RuxNi1−xSi (x = 0.75) in P213, no. 198, disordered solid solution / r2SCAN (remark: Its Ni was calculated without spin, though such an ion may have a moment. In our three tests the state with spin was the lower, so these values may be a wrong state's) / formation energy: -0.60 eV/atom
Au(SeO3)Cl in P-1, no. 2 / r2SCAN+rVV10 / formation energy: -0.57 eV/atom
Mg2SCl2 in P-3m1 / r2SCAN+rVV10 / formation energy: -2.01 eV/atom
YVS4 in P-1 / r2SCAN+rVV10 / formation energy: -1.45 eV/atom
(VxFe1−x)2O3 (x = 0.125) in R-3c, no. 167, disordered solid solution / r2SCAN+U / formation energy: -1.80 eV/atom
GdYWO6 in P212121, no. 19, disordered solid solution / r2SCAN / formation energy: -3.27 eV/atom
Sn2IBr3 in C2/m / r2SCAN+rVV10 / formation energy: -0.73 eV/atom
TlAcI in R-3m, no. 166 / r2SCAN+rVV10 / formation energy: -1.11 eV/atom
VNbGaC in P63/mmc, random alloy / r2SCAN / formation energy: -0.56 eV/atom
AgCu2SbS4 in I-42m / r2SCAN / formation energy: -0.26 eV/atom
BaMoO3 in P4/mmm, no. 123 / r2SCAN+U / formation energy: -2.62 eV/atom; vs experiment: BaMoO3 (Pm-3m): formation enthalpy -289 kcal/mol (298 K)
Sc0.75Mn0.25Se in Fm-3m, random alloy / r2SCAN / formation energy: -1.57 eV/atom
Pt2TeS6 in P-31m, no. 162 / r2SCAN+rVV10 / formation energy: -0.20 eV/atom
GeSb in P-3m1, no. 164 / r2SCAN+rVV10 / formation energy: 0.10 eV/atom
AgGaS1.5Se0.5 in I-42d, random alloy / r2SCAN / formation energy: -0.61 eV/atom
RbTmZnBr6 in P312 / r2SCAN+rVV10 / formation energy: -1.70 eV/atom
SrZrxSn1−xO3 (x = 0.125) in I4/mcm, no. 140, disordered solid solution / r2SCAN (remark: The cell didn't keep the structure that is given, since the atoms of one kind of site moved 0.38 Å together and its atoms lie 0.29 Å (rms) from their sites, so its values are those of a distorted form) / formation energy: -2.62 eV/atom
beta-MgMoO4 / r2SCAN / formation energy: -2.49 eV/atom; vs experiment: formation enthalpy -329.9 kcal/mol (298 K)
TiSeS in P63mc, no. 186 / r2SCAN+rVV10 / formation energy: -1.41 eV/atom
(SbxIn1−x)2S3 (x = 0.875) in Pnma, no. 62, disordered solid solution / r2SCAN+rVV10 (remark: The cell didn't keep the structure that is given, since its atoms moved up to 1.0 Å from their sites, so its values are those of a distorted form) / formation energy: -0.35 eV/atom
Mn3Ni0.25Cu0.75N in Pm-3m, no. 221, disordered solid solution / r2SCAN / formation energy: -0.33 eV/atom
VAlO3 in C2/c, random alloy / r2SCAN+U / formation energy: -2.92 eV/atom
Sr8Cu3In4N5 in Immm, no. 71 / r2SCAN / formation energy: -0.63 eV/atom
MgAl2Te4 in R-3m, no. 166 / r2SCAN+rVV10 / formation energy: -0.66 eV/atom
orthorhombic BiVO4 / r2SCAN / formation energy: -2.11 eV/atom
TaNb3S8 in R-3m, no. 166 / r2SCAN+rVV10 / formation energy: -1.18 eV/atom
Ba5Nb3TaO15 in P-3m1, random alloy / r2SCAN / formation energy: -3.24 eV/atom
BiMnSnO6 in P42nm, no. 102 / r2SCAN / formation energy: -1.56 eV/atom
CuV4O11 in Cm, no. 8 / r2SCAN / formation energy: -2.24 eV/atom
Sb(TeO3)Cl in Pnma, no. 62 / r2SCAN+rVV10 / formation energy: -1.26 eV/atom
Bi3TeS2 in P-3m1, no. 164 / r2SCAN+rVV10 / formation energy: -0.29 eV/atom
CaAl6(SO4)4(OH)12 in R-3m, no. 166 / r2SCAN+rVV10 / formation energy: -2.06 eV/atom